Simulation summary

Cu3Au-type Pt3Cd was studied in DFT (r2SCAN), where its elastic shear modulus equals 55 GPa and its E equals 153 GPa.
Ni3Sb [Pm-3m] was studied in DFT (r2SCAN), where its elastic shear modulus equals 67 GPa and its E equals 180 GPa.
Within DFT (r2SCAN), MgAl3SnN5 [P2_1] is found to have an elastic shear modulus of 99 GPa and an E of 250 GPa.
HoHfPt6 [P4/mmm] was studied in DFT (r2SCAN), where its elastic shear modulus equals 95 GPa and its E equals 248 GPa.
Li4Ni5O12 [C2/c] was studied in r2SCAN+U, where its elastic shear modulus equals 68 GPa and its E equals 174 GPa.
Within DFT (r2SCAN), CuAl2PN4 [I-42m] is found to have an elastic shear modulus of 119 GPa and an E of 303 GPa.
Mg4CdO5 [I4/m] was studied in DFT (r2SCAN), where its elastic shear modulus equals 105 GPa and its E equals 258 GPa.
Within DFT (r2SCAN), Ta7Si5As6Se [P-4m2] is found to have an elastic shear modulus of 108 GPa and an E of 268 GPa.
Ag2BiNbO6 [R3] was studied in DFT (r2SCAN), where its elastic shear modulus equals 16 GPa and its E equals 45 GPa.
Within r2SCAN+U, CuIn11W12O48 [Fmmm] is found to have an elastic shear modulus of 84 GPa and an E of 220 GPa.
BiZnCl4 [P4/nnc] was studied in DFT (r2SCAN), where its elastic shear modulus equals 6 GPa and its E equals 15 GPa.
FeNiSb [P-62m] was studied in DFT-PBEsol, where its elastic shear modulus equals 44 GPa and its E equals 109 GPa.
Zr [Cmcm] was studied in DFT (r2SCAN), where its elastic shear modulus equals 42 GPa and its E equals 109 GPa. When Zr (hcp, P63/mmc) is measured, the Young's modulus is 96 GPa. When Zr (hexagonal, P63/mmc) is measured, the shear modulus is 33 GPa.
Hf5Sb3 [I4/mcm] was studied in DFT (r2SCAN), where its elastic shear modulus equals 68 GPa and its E equals 174 GPa.
Within DFT (r2SCAN), Na2Sr4(O2)5 [P2_1/c] is found to have an elastic shear modulus of 23 GPa and an E of 61 GPa.
Within DFT (r2SCAN), Li3CuCl4 [Pmn2_1] is found to have an elastic shear modulus of 9 GPa and an E of 26 GPa.
Within r2SCAN+rVV10, TaNF2 [Pnma] is found to have an elastic shear modulus of 47 GPa and an E of 117 GPa.
Hf7B10N2 [P-3m1] was studied in DFT (r2SCAN), where its elastic shear modulus equals 231 GPa and its E equals 535 GPa.
TaNbRe2 [Fm-3m] was studied in DFT-PBEsol, where its elastic shear modulus equals 148 GPa and its E equals 379 GPa.
Within DFT (r2SCAN), RbSc10O3 [R3m] is found to have an elastic shear modulus of 47 GPa and an E of 116 GPa.
Within r2SCAN+rVV10, Ag3VS4 [P-43m] is found to have an elastic shear modulus of 6 GPa and an E of 19 GPa.
Within r2SCAN+rVV10, Nb4XeF22 [P1] is found to have an elastic shear modulus of 7 GPa and an E of 17 GPa.
PdB2O4 [I-42d] was studied in r2SCAN+rVV10, where its elastic shear modulus equals 119 GPa and its E equals 300 GPa.
Nb2WO8 [Pmn2_1] was studied in DFT (r2SCAN), where its elastic shear modulus equals 60 GPa and its E equals 160 GPa.